Simulation summary

## Sn at a Σ = 11 (113)[1-10] symmetric tilt GB in body-centred cubic Mo, solute concentration at the boundary of 1 atom/0.99 nm²
r2SCAN meta-GGA results
remark: this method missed its lab check
minimum segregation energy over all sites, relative to a substitutional site in bulk Mo (negative if bound): -1.29 eV